DFT results

| Compound | Space group | Case | Functional | Remark | Result |
|---|---|---|---|---|---|
| orthorhombic NdLuSc₂O₆ | Pmc2₁ | temperature: 300 | HSE06 | - | maximum directional lattice thermal conductivity κ_lat at T = 300 K (BTE with HSE06 force constants) 2.31 W/(m·K); κ_L,avg (300 K, isotopically pure, BTE, HSE06) 2.20 W/(m·K); four-phonon scattering rate normalized to the total rate for heat-carrying phonons at 300 K (BTE at the HSE06 level) 20.0 %; κ-weighted median phonon MFP (HSE06, BTE, 300 K) 23.2 nm; κ_L along a at 300 K (HSE06, BTE) 2.07 W/(m·K); κ_lat along the b axis at 300 K from the phonon Boltzmann equation in HSE06 2.20 W/(m·K) |
| orthorhombic CuPd₃O₄ | Pmna | temperature: 300 | HSE06 | without scattering by spins | maximum directional lattice thermal conductivity κ_lat at T = 300 K (BTE with HSE06 force constants) 77.87 W/(m·K); κ_L,avg (300 K, isotopically pure, BTE, HSE06) 81.06 W/(m·K); κ_L along a at 300 K (HSE06, BTE) 76.99 W/(m·K); κ_lat along the b axis at 300 K from the phonon Boltzmann equation in HSE06 67.04 W/(m·K); lattice thermal conductivity along the c axis at 300 K (BTE, HSE06) 77.87 W/(m·K) |
| α-B₆O | - | temperature: 300, grain: 20 | HSE06 | - | maximum directional lattice thermal conductivity κ_lat at T = 300 K (BTE with HSE06 force constants) 290.47 W/(m·K); κ_L,avg (300 K, isotopically pure, BTE, HSE06) 306.10 W/(m·K); four-phonon scattering rate normalized to the total rate for heat-carrying phonons at 300 K (BTE at the HSE06 level) 0.8 %; κ-weighted median phonon MFP (HSE06, BTE, 300 K) 810.7 nm; κ_L along a at 300 K (HSE06, BTE) 290.47 W/(m·K); κ_lat along the b axis at 300 K from the phonon Boltzmann equation in HSE06 290.47 W/(m·K) |
| spinel CuAl₅S₈ | - | temperature: 300 | HSE06 | - | maximum directional lattice thermal conductivity κ_lat at T = 300 K (BTE with HSE06 force constants) 7.70 W/(m·K); κ_L,avg (300 K, isotopically pure, BTE, HSE06) 7.74 W/(m·K); four-phonon scattering rate normalized to the total rate for heat-carrying phonons at 300 K (BTE at the HSE06 level) 5.9 %; κ-weighted median phonon MFP (HSE06, BTE, 300 K) 92.8 nm; κ_L along a at 300 K (HSE06, BTE) 7.70 W/(m·K); κ_lat along the b axis at 300 K from the phonon Boltzmann equation in HSE06 7.70 W/(m·K) |
| monoclinic Rb₃Ca₂VMo₂O₁₂ | C2/c | - | HSE06 | - | maximum directional lattice thermal conductivity κ_lat at T = 300 K (BTE with HSE06 force constants) 1.07 W/(m·K) |
| trigonal KGa₅SnAsP₅ | P3m1 | temperature: 300 | HSE06 | - | maximum directional lattice thermal conductivity κ_lat at T = 300 K (BTE with HSE06 force constants) 15.57 W/(m·K); κ_L,avg (300 K, isotopically pure, BTE, HSE06) 11.44 W/(m·K); four-phonon scattering rate normalized to the total rate for heat-carrying phonons at 300 K (BTE at the HSE06 level) 12.1 %; κ-weighted median phonon MFP (HSE06, BTE, 300 K) 54.4 nm; κ_L along a at 300 K (HSE06, BTE) 15.57 W/(m·K); κ_lat along the b axis at 300 K from the phonon Boltzmann equation in HSE06 15.57 W/(m·K) |
| cubic Mg₃MoN₄ | P-43m | temperature: 300 | HSE06 | - | maximum directional lattice thermal conductivity κ_lat at T = 300 K (BTE with HSE06 force constants) 46.44 W/(m·K); κ_L,avg (300 K, isotopically pure, BTE, HSE06) 50.99 W/(m·K); four-phonon scattering rate normalized to the total rate for heat-carrying phonons at 300 K (BTE at the HSE06 level) 2.1 %; κ-weighted median phonon MFP (HSE06, BTE, 300 K) 117.4 nm; κ_L along a at 300 K (HSE06, BTE) 46.44 W/(m·K); κ_lat along the b axis at 300 K from the phonon Boltzmann equation in HSE06 46.44 W/(m·K) |
| tetragonal MgGeN₂ | P4₁2₁2 | - | HSE06 | - | maximum directional lattice thermal conductivity κ_lat at T = 300 K (BTE with HSE06 force constants) 55.28 W/(m·K) |
| Ge2Se | Cmmm | temperature: 300 | HSE06 | k-mesh untested | maximum directional lattice thermal conductivity κ_lat at T = 300 K (BTE with HSE06 force constants) 14.92 W/(m·K); κ_L,avg (300 K, isotopically pure, BTE, HSE06) 8.62 W/(m·K); κ_L along a at 300 K (HSE06, BTE) 3.72 W/(m·K); κ_lat along the b axis at 300 K from the phonon Boltzmann equation in HSE06 14.92 W/(m·K); lattice thermal conductivity along the c axis at 300 K (BTE, HSE06) 5.66 W/(m·K) |
| tetragonal RhNbO₄ | I4₁md | temperature: 300 | HSE06 | - | maximum directional lattice thermal conductivity κ_lat at T = 300 K (BTE with HSE06 force constants) 11.26 W/(m·K); κ_L,avg (300 K, isotopically pure, BTE, HSE06) 10.79 W/(m·K); four-phonon scattering rate normalized to the total rate for heat-carrying phonons at 300 K (BTE at the HSE06 level) 8.4 %; κ-weighted median phonon MFP (HSE06, BTE, 300 K) 62.4 nm; κ_L along a at 300 K (HSE06, BTE) 11.26 W/(m·K); κ_lat along the b axis at 300 K from the phonon Boltzmann equation in HSE06 11.26 W/(m·K) |
| tetragonal ordered ZnSe₀.₂S₀.₈ | I-4 | temperature: 300 | HSE06 | - | maximum directional lattice thermal conductivity κ_lat at T = 300 K (BTE with HSE06 force constants) 23.42 W/(m·K); κ_L,avg (300 K, isotopically pure, BTE, HSE06) 24.17 W/(m·K); four-phonon scattering rate normalized to the total rate for heat-carrying phonons at 300 K (BTE at the HSE06 level) 15.0 %; κ-weighted median phonon MFP (HSE06, BTE, 300 K) 263.3 nm; κ_L along a at 300 K (HSE06, BTE) 23.42 W/(m·K); κ_lat along the b axis at 300 K from the phonon Boltzmann equation in HSE06 23.42 W/(m·K) |
| monoclinic CdAu₂SnS₄ | P2/c | temperature: 300 | HSE06 | - | maximum directional lattice thermal conductivity κ_lat at T = 300 K (BTE with HSE06 force constants) 6.29 W/(m·K); κ_L,avg (300 K, isotopically pure, BTE, HSE06) 3.67 W/(m·K); four-phonon scattering rate normalized to the total rate for heat-carrying phonons at 300 K (BTE at the HSE06 level) 15.1 %; κ-weighted median phonon MFP (HSE06, BTE, 300 K) 94.9 nm; κ_L along a at 300 K (HSE06, BTE) 5.90 W/(m·K); κ_lat along the b axis at 300 K from the phonon Boltzmann equation in HSE06 1.81 W/(m·K) |